Calculated properties

Task: estimate the HSE12s result for the Sn₄SbAs₂ (1 0 1) surface [I4̄2m] (15.7 Å slab).
Answer: work function 4.3 eV

Q: What does GGA-PBEsol give for the BaY₂S₃ (101̄0) surface [P3̄m1] (10.3 Å slab)?
A: The work function is 3.6 eV.

Q: What does r2SCAN meta-GGA give for the (100) surface of Sc2Au2Zn3 [C2/m] (8.8 Å film)?
A: The work function is 3.7 eV.

Task: estimate the DFT-LDA result for a 2D form of VSn₃SSe₇ [Pm] (1L) (remark: doubtful).
Answer: work function 5.8 eV

Task: estimate the DFT-LDA result for the Ag₅Se₂S (1 0 0) surface [Imm2] (6.6 Å slab) (remark: doubtful: the cells may differ in a second way, such as a distortion that only some of them made, so their differences needn't come from the stated change).
Answer: work function 5.7 eV

Task: estimate the GGA-PBEsol result for a (101̄0) slab of Ti₃In₃Al₂ (approximately 13 Å thick, indexed in the ordered unit cell, with Rh on the outermost Al sites).
Answer: work function 4.2 eV

Q: What does HSE06 hybrid DFT give for the Ti₄SiBi₂ (1 0 1) surface [I4/mcm] (11.1 Å slab)?
A: The work function is 3.8 eV.

Task: estimate the rVV10 result for a 2D form of CoTeS [P3m1] (layer count 2) (remark: doubtful).
Answer: work function 4.6 eV

Task: estimate the GGA-PBEsol result for the SrMnIrP₂ (1 0 0) surface [I4̄m2] (3.9 Å slab).
Answer: work function 4.6 eV

Task: estimate the DFT-LDA result for the Al₂B₂P₃Sb (112̄0) surface [R3m] (5.5 Å slab).
Answer: work function 5.1 eV

Task: estimate the GGA-PBEsol result for the Ca₂PdAl₃ (101̄0) surface [P6₃/mmc] (14.5 Å slab).
Answer: work function 3.0 eV

Task: estimate the GGA-PBEsol result for the (10-10) surface of Zr2CoGa3 [P63/mmc] (13.5 Å film).
Answer: work function 3.7 eV

Task: estimate the HSE06 hybrid DFT result for the (11-20) surface of PdAuCuSn2 [P3m1] (8.8 Å film).
Answer: work function 4.5 eV

Q: What does HSE06 hybrid DFT give for the Zr₃Co₂Cu₃ (101̄0) surface [P6̄2m] (17.0 Å slab)?
A: The work function is 3.6 eV.

Q: What does GGA-PBEsol give for the CrRh₂ (0001) surface [P6₃/mmc] (19.1 Å slab)?
A: The work function is 4.7 eV.

Q: What does GGA-PBEsol give for a (110) slab of Hf₅RuRh₄ (thickness ~9 Å, Ni replacing the outermost Rh atoms)?
A: The work function is 3.9 eV.

Task: estimate the GGA-PBEsol result for the (010) surface of CaRhBi [Pnma] (4.7 Å film).
Answer: work function 3.3 eV

Q: What does r2SCAN meta-GGA give for the Pd₂NiGe₄ (112̄0) surface [R3̄m] (7.7 Å slab)?
A: The work function is 4.7 eV.

Q: What does r²SCAN+SOC give for the Ta₂Mo₃ (0001) surface [R3̄m] (9.3 Å slab)?
A: The work function is 3.8 eV.

Q: What does DFT-LDA give for the YCu₄ (0 0 1) surface [I4/mmm] (8.9 Å slab)?
A: The work function is 3.8 eV.

Q: What does r2SCAN meta-GGA give for the V₃Mo (0 1 0) surface [Cmcm] (12.6 Å slab)?
A: The work function is 4.7 eV.

Task: estimate the HSE12s result for the MnPdP (1 0 0) surface [P4/nmm] (9.1 Å slab).
Answer: work function 4.3 eV

Q: What does SOGGA give for the Fe₅Sn (101̄0) surface [P3̄m1] (14.2 Å slab)?
A: The work function is 4.1 eV.

Task: estimate the AM05 result for the Pt₃Cu (112̄0) surface [R3̄m] (5.4 Å slab).
Answer: work function 5.2 eV

Task: estimate the GGA-PBEsol result for the (110) surface of MgZrPdAg [F-43m] (9.3 Å film).
Answer: work function 3.9 eV

Task: estimate the r2SCAN meta-GGA result for the (010) surface of Ta3W2C5 [Immm] (8.8 Å film).
Answer: work function 3.9 eV

Task: estimate the BEEF-vdW result for the MgRhCuSn (1 1 0) surface [F4̄3m] (6.7 Å slab).
Answer: work function 4.5 eV

Task: estimate the AM05 result for the (100) surface of LaZr2Ga2 [I4/mmm] (4.3 Å film).
Answer: work function 2.5 eV

Task: estimate the HSE06+D3(BJ) result for a 2D form of TaSn₃S₄Se₄ [Pm] (1L) (remark: doubtful).
Answer: work function 5.5 eV

Q: What does GGA-PBEsol give for the Pu₃Ga (3 1 1) surface [Pm3̄m] (4.0 Å slab) (remark: not the ground state)?
A: The work function is 3.1 eV.

Task: estimate the DFT-LDA result for the (0001) surface of CrRu3 [P63/mmc] (6.3 Å film) (remark: doubtful).
Answer: work function 5.2 eV

Q: What does HSE06 hybrid DFT give for the (110) surface of MnRu2As [Fm-3m] (6.3 Å film)?
A: The work function is 4.3 eV.